| formula | space group | system | method | net spin on all the As atoms [electrons] | net spin on all the Ga atoms [electrons] | net spin on all the Pt atoms [electrons] |
|---|---|---|---|---|---|---|
| zinc-blende GaAs | F-43m | interstitial Pt, charge +1, spin 1/2, about C1 symmetry | DD-PBE0 on HSE06 geometries | 0.71 | 0.14 | 0.14 |